Simulation summary

| formula | space group | case | theory | remark | result | experiment |
|---|---|---|---|---|---|---|
| LiZrPtIn | F-43m | - | HLE16 | - | birefringence (extraordinary less ordinary index) 0.000 | - |
| InAl3AsSb3 | R3m | - | PBEsol | - | formation energy -0.15 eV per atom | - |
| TaMoGe2Si2 | C2/m | - | r²SCAN | - | formation energy -0.23 eV per atom | - |
| intermetallic Rh3Au | Pm-3m | - | RPA@PBEsol | doubtful: it includes the strain energy of another functional's geometry | energy of mixing from Au and Rh in the Fm-3m structure 221.4 meV/atom | - |
| Rb2MgCdF6 (rubidium magnesium cadmium fluoride) | Fm-3m | biaxial ε_∥ = +0.75%, (001) plane | PBEsol | - | energy relative to the unstrained cell 0.700 meV/atom; mean in-plane stress, positive in tension 0.975 GPa | - |
| K2SeI4 | I4/mmm | - | r2SCAN+SOC | - | formation energy -1.08 eV per atom | - |
| Rh2Sb | Fm-3m | - | HSE06 | - | calculated band gap 0.00 eV | - |
| CsTaF3 (cesium tantalum fluoride) | Pm-3m | - | r²SCAN | - | volume 16.5 Å³ per atom | - |
| YInS2 (yttrium indium sulfide) | R-3m | - | PBEsol | - | bulk modulus 48 GPa | - |
| Pb3SeTe2 | Immm | biaxial ε_∥ = -1%, (001) plane | LDA | - | volume 30.8 Å³ per atom | - |
| In2Al2AsP3 | R3m | - | PET-MAD-S 1.6 (machine-learned potential) | - | formation energy -0.50 eV per atom | - |
| Sb2Te2S | C2/m | - | MACE-MPA-0+D3(BJ) (machine-learned potential) | - | volume 29.2 Å³ per atom | - |
| GeO2 | I4_1/amd | - | HSE06 | - | calculated smallest direct gap 5.215 eV | GeO2 (rutile, P42/mnm): band gap 4.68 eV |
| HfGeTe | P4/nmm | - | PET-OMAD-S (machine-learned potential) | without LO-TO splitting | highest zone-center phonon frequency 197 cm⁻¹ | - |
| ZnHgSSe | Cc | - | MACE-MPA-0 (machine-learned potential) | - | shear modulus (Hill average) 19.38 GPa; Young's modulus (Hill average) 51.72 GPa; highest zone-centre vibration of the computed cell 268.6 cm⁻¹; energy of mixing from Hg2SSe and Zn2SSe in the I-42d structure 10.75 meV/atom; Poisson's ratio (Hill average) 0.334; longitudinal speed of sound in a polycrystal 3.533 km/s | - |
| TiSTe | P-6m2 | at 4.5 GPa | LDA | - | volume 19.2 Å³ per atom | - |
| Rb3CuI2 | Immm | +1.5% biaxial strain in the (001) plane, other dimensions held | r²SCAN | without LO-TO splitting | highest zone-center phonon frequency 76 cm⁻¹ | - |
| intermetallic CaAuInGa | C2/m | at a pressure of 1.5 GPa | HSE12 | - | calculated band gap 0.00 eV | - |
| YSc2In3S6 (yttrium scandium indium sulfide) | C2/m | - | HSE06 | - | calculated band gap 1.09 eV | - |
| AgInSe2 (silver indium selenide) | P3m1 | - | r²SCAN | doubtful | mean Fermi velocity 2.798 10⁵ m/s | - |
| MgB2SeS3 | Cm | biaxial ε_∥ = +0.75%, (100) plane | DD-r2SCANH | - | calculated band gap 3.36 eV | - |
| Ti4GaSn | P-6m2 | -3% biaxial strain in the (11-20) plane | HSE06 | - | volume 16.3 Å³ per atom | - |
| Ca2Mn4PbGe3 (calcium manganese lead germanide) | Amm2 | with the lattice vectors of Ba2Mn4PbGe3 | PBEsol | - | mean distance to the nearest neighbour 2.649 Å; mean distance from the Ca site to its 16 nearest neighbours 3.546 Å | - |
| Sr4Y3Sc5O16 (strontium yttrium scandium oxide) | Pm | - | HSE06 | - | formation energy -3.47 eV per atom | - |
| TiW2Co | Imm2 | - | WC | - | calculated band gap 0.00 eV | - |
| SiGe | Pmma | - | WC | - | calculated band gap 0.27 eV | Si0.5Ge0.5 (alloy, amorphous): optical gap 1.45 eV (film, hydrogenated a-Si,Ge:H, about 50 at.% Ge, glow discharge, Tauc plot) |
| BaVNiP2 (barium vanadium nickel phosphide) | I-4m2 | biaxially strained by +1.6% in the (110) plane, cell otherwise fixed | SevenNet-0 (machine-learned potential) | - | energy relative to the unstrained cell 5.536 meV/atom; mean in-plane stress, positive in tension 2.716 GPa | - |
| CaIn2O4 (calcium indium oxide) | Fd-3m | biaxial ε_∥ = -2.4%, (001) plane | HSE06 | - | volume 14.0 Å³ per atom | - |
| L12 PtPd3 | Pm-3m | - | WC | - | density of states within about 0.4 eV of the Fermi level 1.664 states/eV per atom | - |
| Si5C | P-6m2 | uniaxial [1-100] strain of -2% | PET-OMAD-S (machine-learned potential) | - | energy relative to the unstrained cell 2.878 meV/atom; uniaxial stress, positive in tension -2.820 GPa | - |
| SnGe4 (tin germanide) | Imma | - | r²SCAN | - | lowest optical phonon at the zone centre (negative if imaginary) 51.20 cm⁻¹ | - |
| Sr2CdI6 (strontium cadmium iodide) | P-31m | - | r2SCAN+D3(BJ) | without LO-TO splitting | highest zone-center phonon frequency 141 cm⁻¹ | - |